## monolayer boron phosphide on a polar monolayer of α-In2Se3-type Ga2S3, 2×2 on √3×√3 cells, rotated by 30°, the polar layer strained to fit, the polar layer's dipole away from boron phosphide, which lies on its sixfold side
rev-vdW-DF2 with spin-orbit coupling results
remark: not checked against measurements; rough, as the gap is nearly or fully closed
calculated band gap: 0.02 eV

## polar orthorhombic (Pca21) Hf0.5Zr0.5O2 with Ba on 3.12% of the cation sites and compensating vacancies on 1.56% of the O sites, (001) film at 0% biaxial strain, one quasi-random Zr16Hf15BaO63 cell, lowest unconstrained path found for polarization reversal in 32 formula units
HSE06 on r²SCAN+rVV10 geometries results
calculated band gap (at the transition state): 5.53 eV

## m-phase Hf₀.₅Zr₀.₅O₂ (P21/c) containing zinc at 6.25% and tungsten at 6.25% of all cations, fully relaxed, single Hf₁₄Zr₁₄Zn₂W₂O₆₄ SQS
HSE06 results
remark: not checked against measurements
calculated band gap (counting any defect levels): 4.06 eV

## perovskite-type BaTiO₃ in which strontium replaces 6 of the barium atoms and zirconium replaces 6 of the titanium atoms in 8 formula units, one quasirandom cell, free-standing (stress-free), SG Cc (No. 9)
HSE06 on r²SCAN+rVV10 geometries results
remark: not checked against measurements
calculated band gap: 4.49 eV

## Li/Ga co-substituted wurtzite ZnO with cation-site fractions of 25% Li and 25% Ga, no applied stress, one quasirandom Zn₂₄Li₁₂Ga₁₂O₄₈ supercell, single-domain homogeneous reversal by way of the h-BN-type structure
HSE06 on r²SCAN+rVV10 geometries results
calculated band gap (at the transition state): 2.06 eV

## Hf₀.₇₅Zr₀.₂₅O₂ with the monoclinic P21/c structure, Sc acceptors on 12.5% of the cation sublattice, O-site vacancies (3.12%) providing charge compensation, fully relaxed, single Hf₂₁Zr₇Sc₄O₆₂ SQS
r²SCAN+rVV10 results
remark: not checked against measurements
calculated band gap (counting any defect levels): 3.97 eV

## cadmium-doped wurtzite ZnO (25% of cation sites), film orientation (0001), biaxial strain -3%, one Zn₃₆Cd₁₂O₄₈ SQS, switching path: uniform, via layered hexagonal
HSE06 on r²SCAN+rVV10 geometries results
calculated band gap (at the transition state): 2.02 eV

## perovskite-type SrTiO₃ in which barium replaces 6 of the strontium atoms and hafnium replaces 6 of the titanium atoms in 8 formula units, one SQS supercell relaxed to zero stress, Cm symmetry
HSE06 on r²SCAN+rVV10 geometries results
remark: not checked against measurements
calculated band gap: 4.45 eV